[DFT (PBEsol)] CdTe, shear strain of +3.38% between the [001] and [110] directions: strain-induced change in total energy = 2.416 meV per atom, shear stress = 0.670 GPa
[r2SCAN meta-GGA] RbScTe2 [R-3m], +0.5% uniaxial strain along [1-100]: strain-induced change in total energy = 0.126 meV per atom, tension-positive uniaxial stress = 0.234 GPa
[DFT-LDA] MgCd4S2Se3 [#160], ε_[0001] = -3%, uniaxial: strain-induced change in total energy = 4.693 meV per atom, tension-positive uniaxial stress = -1.868 GPa
[PBEsol+D3(BJ)] Mg3HgSe4 [#215], biaxially strained by +1.6% in the (111) plane: strain-induced change in total energy = 3.299 meV per atom, mean in-plane normal stress in the tension-positive convention = 1.223 GPa